Computed values

| compound | symmetry | case | experiment | theory | remark | result |
|---|---|---|---|---|---|---|
| Ta<sub>2</sub>RuCu | P4mm, No. 99 | - | - | PBEsol | - | DOS near E<sub>F</sub> (about ±0.2 eV) 0.485 states/eV per atom; average Fermi velocity 3.944 10⁵ m/s; VRH shear modulus G 92.01 GPa; E<sub>Hill</sub> 244.3 GPa; single-crystal elastic constant C11 314.6 GPa; single-crystal elastic constant C12 202.5 GPa |
| C54 TiSi<sub>2</sub> | Fddd, No. 70 | -1.5% uniaxial strain parallel to [010] | - | PBE | - | DOS near E<sub>F</sub> (about ±0.2 eV) 0.369 states/eV per atom; strain energy per atom 3.272 meV/atom; applied uniaxial stress (σ > 0 for tension) -4.878 GPa |
| TaNbN<sub>2</sub> | P-6m2, No. 187 | fixed TaNbC<sub>2</sub> cell | - | LDA (VWN) | doubtful | DOS near E<sub>F</sub> (about ±0.2 eV) 0.100 states/eV per atom |
| perovskite-type YRh<sub>3</sub>B | Pm-3m, No. 221 | - | - | MS2 | - | DOS near E<sub>F</sub> (about ±0.2 eV) 0.667 states/eV per atom |
| cubic LuH<sub>2</sub> | - | - | - | r²SCAN | - | DOS near E<sub>F</sub> (about ±0.2 eV) 0.180 states/eV per atom; average Fermi velocity 7.740 10⁵ m/s |
| rock-salt ScS | - | - | - | LDA | - | DOS near E<sub>F</sub> (about ±0.2 eV) 0.479 states/eV per atom; average Fermi velocity 7.839 10⁵ m/s |
| Nb<sub>2</sub>HfCN<sub>2</sub> | I4/mmm, No. 139 | - | - | PBEsol | - | DOS near E<sub>F</sub> (about ±0.2 eV) 0.398 states/eV per atom; VRH shear modulus G 167.3 GPa; E<sub>Hill</sub> 425.0 GPa; single-crystal elastic constant C11 517.1 GPa; single-crystal elastic constant C12 265.9 GPa; single-crystal elastic constant C13 124.5 GPa |
| WTaNb<sub>2</sub>C<sub>4</sub> | P4/mmm, No. 123 | - | - | PBEsol | doubtful | DOS near E<sub>F</sub> (about ±0.2 eV) 0.374 states/eV per atom |
| WMoN<sub>2</sub> | P-6m2, No. 187 | - | - | PBE | - | DOS near E<sub>F</sub> (about ±0.2 eV) 0.544 states/eV per atom; average Fermi velocity 6.055 10⁵ m/s |
| hexagonal WC | P-6m2 | - | - | PBE | - | DOS near E<sub>F</sub> (about ±0.2 eV) 0.145 states/eV per atom; direction-averaged Drude plasma frequency 3.129 eV; unscreened plasma energy in the basal plane 3.154 eV; unscreened plasma frequency along c 3.079 eV; ρ × λ (directional average) 26.72 10⁻¹⁶ Ω m²; resistivity–mean free path product in the basal plane 25.38 10⁻¹⁶ Ω m² |
| RuCu | P-6m2, No. 187 | - | - | PBEsol | - | DOS near E<sub>F</sub> (about ±0.2 eV) 1.228 states/eV per atom; average Fermi velocity 3.709 10⁵ m/s |
| Ta<sub>3</sub>TiC<sub>4</sub> | Cmmm, No. 65 | - | - | r²SCAN | - | DOS near E<sub>F</sub> (about ±0.2 eV) 0.290 states/eV per atom |
| Au<sub>2</sub>AgSn | P-6m2, No. 187 | - | - | PBEsol | - | DOS near E<sub>F</sub> (about ±0.2 eV) 0.509 states/eV per atom; average Fermi velocity 7.565 10⁵ m/s; single-crystal elastic constant C11 88.30 GPa; single-crystal elastic constant C12 102.6 GPa; single-crystal elastic constant C13 89.26 GPa; single-crystal elastic constant C33 148.4 GPa |
| beta′-AuZn | - | external pressure of 10 GPa | - | r²SCAN | - | DOS near E<sub>F</sub> (about ±0.2 eV) 0.220 states/eV per atom; average Fermi velocity 15.40 10⁵ m/s; direction-averaged Drude plasma frequency 9.878 eV; ρ × λ (directional average) 8.008 10⁻¹⁶ Ω m² |
| TiC | Fm-3m | on the lattice of ZrC | unstrained TiC (cubic, Fm-3m): Young's modulus 460 GPa (ceramic, approximate); unstrained TiC (face centered cubic, Fm-3m): shear modulus 186 GPa | PBE | - | DOS near E<sub>F</sub> (about ±0.2 eV) 0.183 states/eV per atom; average Fermi velocity 5.229 10⁵ m/s; VRH shear modulus G 76.58 GPa; E<sub>Hill</sub> 171.7 GPa; single-crystal elastic constant C11 124.0 GPa; single-crystal elastic constant C12 51.28 GPa |
| C16 Zr<sub>2</sub>Ni | - | fixed Zr<sub>2</sub>Si cell | - | WC | - | DOS near E<sub>F</sub> (about ±0.2 eV) 1.121 states/eV per atom |
| HfZr<sub>2</sub>C<sub>3</sub> | P-3m1, No. 164 | - | - | PBE | - | DOS near E<sub>F</sub> (about ±0.2 eV) 0.145 states/eV per atom |
| NiAs-type IrSn | - | (0001)-plane biaxial strain: +1.6%, cell clamped out of plane | - | LDA | - | DOS near E<sub>F</sub> (about ±0.2 eV) 0.435 states/eV per atom; average Fermi velocity 7.224 10⁵ m/s |
| PtSnO<sub>2</sub> | R-3m, No. 166 | fixed PtCoO<sub>2</sub> cell | - | LDA | - | DOS near E<sub>F</sub> (about ±0.2 eV) 0.362 states/eV per atom; average Fermi velocity 4.701 10⁵ m/s |
| Cu3Au-type Pt<sub>3</sub>Sn | - | external pressure of 8 GPa | - | r²SCAN | - | DOS near E<sub>F</sub> (about ±0.2 eV) 0.269 states/eV per atom; average Fermi velocity 3.358 10⁵ m/s |
| TiTaCu<sub>2</sub> | Pmmm, No. 47 | - | - | vdW-DF2 | - | DOS near E<sub>F</sub> (about ±0.2 eV) 1.071 states/eV per atom; average Fermi velocity 3.595 10⁵ m/s |
| NaCl-type HfC | - | [001], [110] shear strain component = +1.5% | - | PW91 | - | DOS near E<sub>F</sub> (about ±0.2 eV) 0.142 states/eV per atom |
| B1 ZrC | - | - | - | LDA | - | DOS near E<sub>F</sub> (about ±0.2 eV) 0.155 states/eV per atom; average Fermi velocity 5.522 10⁵ m/s |
| SrRh<sub>2</sub>P<sub>2</sub> | I4/mmm, No. 139 | - | - | r²SCAN | - | DOS near E<sub>F</sub> (about ±0.2 eV) 0.566 states/eV per atom |